Computed values

Cr3Si-type Nb3Si, under biaxial strain of -0.75% in the (001) plane | OFR2 | density of states within about 0.2 eV of the Fermi level: 1.295 states/eV per atom | energy relative to the unstrained cell: 1.979 meV/atom | mean in-plane stress, positive in tension: -2.595 GPa
La3YIn4 in P4/mmm | r²SCAN | density of states within about 0.2 eV of the Fermi level: 0.471 states/eV per atom